First-principles data

r²SCAN+SOC predicts that the (100) surface of Ir5Rh4 (space group I4/mmm) (4.0 Å film) has a density of states within about 0.2 eV of the Fermi level of 1.615 states/eV per atom.